tetragonal As₄Hg₃Na₄Zn [I-42m]; PBEsol; formation energy: -0.2 eV/atom
trigonal Al₂GaSb₃(11-20) slab [P3m1], 4.3 Å thick; PET-OMat-S (machine-learned potential); surface energy: 0.4 J/m2